a ZrCuSi(2 1 0) slab (Pnma) was studied in r²SCAN, where its ΔE_ads of undissociated H2 at the r²SCAN level equals -0.37 eV.

The (310) surface of Ni2FeO4 (Fd-3m) was studied in r²SCAN, where its ΔE_ads of undissociated H2 at the r²SCAN level equals -0.33 eV.

Within r²SCAN, a Mg2Pd4CdTl(0 4 1) slab (Pbam) is found to have a ΔE_ads of undissociated H2 at the r²SCAN level of -0.20 eV.

Within r²SCAN, the (041) surface of YCu4Si2 (Cmmm) is found to have a ΔE_ads of undissociated H2 at the r²SCAN level of -0.19 eV.

Within r²SCAN, a Fe8Ga(1 1 0) slab (I4/mmm) is found to have a ΔE_ads of undissociated H2 at the r²SCAN level of -0.35 eV.

Within r²SCAN, a La3AgGeS7(10-10) slab (P63) is found to have a ΔE_ads of undissociated H2 at the r²SCAN level of -0.14 eV.

Within r²SCAN, an ordered InAs0.5P0.5(1 1 2) slab (P-4m2) is found to have a ΔE_ads of undissociated H2 at the r²SCAN level of -0.05 eV.

Within r²SCAN, a monoclinic LaNbO4(0 1 0) slab is found to have a ΔE_ads of undissociated H2 at the r²SCAN level of -0.11 eV.

Within r²SCAN, a Bi2GeO5(3 1 0) slab (Cmc21) is found to have a ΔE_ads of undissociated H2 at the r²SCAN level of -0.08 eV.

Within r²SCAN, the (100) surface of KPrCdTe3 (Cmcm) is found to have a ΔE_ads of undissociated H2 at the r²SCAN level of -0.14 eV.

Within r²SCAN, the (0001) surface of InRu2O6 (P-3m1) is found to have a ΔE_ads of undissociated H2 at the r²SCAN level of -0.06 eV.

Within r²SCAN, a Sc4Sb3Se(01-18) slab (R-3m) is found to have a ΔE_ads of undissociated H2 at the r²SCAN level of -0.20 eV.

Within r²SCAN, a Th2NiP2(10-14) slab (P63/mmc) is found to have a ΔE_ads of undissociated H2 at the r²SCAN level of -0.16 eV.

a CrB-type SrSi(0 1 0) slab (Cmcm) was studied in r²SCAN, where its ΔE_ads of undissociated H2 at the r²SCAN level equals -0.07 eV.

Within r²SCAN, a MgHfO3(11-20) slab (R-3) is found to have a ΔE_ads of undissociated H2 at the r²SCAN level of -0.17 eV.

a MgHf4N5(3 1 0) slab (I4/m) was studied in r²SCAN, where its ΔE_ads of undissociated H2 at the r²SCAN level equals -0.11 eV.